rhombohedral HgLa$_{2}$Rh$_{3}$ (space group R$\bar{3}$m) / r²SCAN+SOC (remark: doubtful: it includes the strain energy of another functional's geometry) / formation energy from the elements -0.6 eV atom⁻¹